According to rev-vdW-DF2//r²SCAN+rVV10, the etch step (*O)3SiCl + HF(g) + H2O(g) → (*O)2SiClF + *OH + H2O(g) (HF breaking the Si-O back bond, with H2O as the proton's relay) on α-cristobalite SiO2(101) slab terminated by 4.9 single Si–OH groups per nm² of surface (1.63 nm² cell) (remark: not checked against measurements) has an E_coads (both molecules before reaction, negative when bound) of -1.31 eV, an energy of reaction for infinitely separated reactants and products of 0.31 eV, a reaction energy ΔE at the most favourable site found (isolated reactants to isolated products) of -0.36 eV and a reaction energy from separated reactants to adsorbed products of -0.16 eV.
At the ωB97M-V//PBE0-D3(BJ) level, gaseous CrBr4 shows a broken-symmetry singlet–triplet energy difference, E(BS singlet) − E(triplet) of 60.5 kJ/mol.
According to r²SCAN+rVV10, the Ba_In defect in zinc-blende InAs has a number of unpaired electrons (q = +1) of 0.0, a number of unpaired electrons (q = 0) of 1 and a Ba site-projected magnetic moment inside the PAW augmentation sphere, defect charge 0 of 0.03 Bohr magnetons.
At the ωB97M-V//ωB97X-D3(BJ) level, the gas-phase dissociative ionization e⁻ + FeCp(OH) → Fe(OH) + Cp⁺ + 2 e⁻ (remark: not checked against measurements; a ground state's spin is unsure) shows a thermochemical threshold E_th(0 K) of 12.05 eV.
According to rev-vdW-DF2, the reaction (CH3)2NNH2* → N(CH3)2* + NH2* on Ru(0001) precovered with 1.9 (EtCp) per nm² (1.59 nm² cell) (remark: this method missed its lab check on clean surfaces' barriers; the clean surface's cell may differ in width) has a coverage-induced shift of the transition-state energy from its clean-surface value, both relative to the gas phase of 0.57 eV.
According to rev-vdW-DF2, the reaction SiOCH(CH2N(CH3)2)(CH3)* → dmap* + Si* on Cu(111) (dmap: 1-dimethylamino-2-propoxide) (remark: not checked against measurements) has a reaction energy with each species adsorbed separately of 0.75 eV.
According to r²SCAN, Si substituted for W at the (211) twin boundary of C11b-type WSi2 (substituting for W 1.1 Å from the boundary plane, one antisite atom per 0.85 nm²) (remark: not checked against measurements) has a bulk-to-segregation-site energy difference for the solute, substitutional in bulk WSi2 as reference (negative = exothermic segregation) of -2.57 eV.
At the LC-ωPBE-D3(BJ)/SMD//B3LYP-D4 level, Ga–P bond cleavage in GaCl2(H2O)-PH2 (a cluster model of GaP) by OH⁻ in aqueous solution (3 further explicit waters, etchant at 1 mol/L, hydrolysis) (remark: this method missed its lab check; the change with temperature is unreliable; the metal has fewer neighbors than in many solids, so may react far more easily than its film; the metal may hold too few waters; ωB97M-V's barriers on metals are below measured ones) shows a decadic logarithm of the Eyring–Polanyi rate per bond in s⁻¹ at 80 °C with etchant at 1 mol dm⁻³ of -3.7.